Computed values

When BaCaZnIn [F-43m] is calculated with r²SCAN, the elastic constant C44 is 21.18 GPa, the Poisson's ratio (Hill average) is 0.270, the longitudinal speed of sound in a polycrystal is 3.298 km/s, the transverse speed of sound in a polycrystal is 1.853 km/s and the elastic Debye temperature is 193.7 K.

When CdZn4S2Te3 [R3m] is calculated with Stillinger-Weber (force field), the elastic constant C44 is 26.35 GPa, the Poisson's ratio (Hill average) is 0.315, the longitudinal speed of sound in a polycrystal is 4.704 km/s, the transverse speed of sound in a polycrystal is 2.445 km/s and the elastic Debye temperature is 275.3 K.